LaYAlGa (I-4m2)
functional: LDA (VWN)
density of states within about 0.4 eV of the Fermi level: 0.558 states/eV per atom

tetragonal Ti₃Pd₅ (P4/mmm), Cd-for-Pd substitution (next to 5 Pd and 5 Ti), x_Cd = 20%
functional: DFT (PBEsol)
density of states within about 0.4 eV of the Fermi level: 0.913 states/eV per atom

tetragonal Co₂AgCu (I4/mmm)
functional: vdW-DF-cx
density of states within about 0.4 eV of the Fermi level: 1.148 states/eV per atom
spin polarisation near the Fermi level: -73.59 %
largest spin moment on one atom: 1.678 μB

monoclinic Ba₂ScP₂ (C2/c), Se-for-P substitution, 1-in-12 replacement
functional: DFT (PBEsol)
density of states within about 0.4 eV of the Fermi level: 0.616 states/eV per atom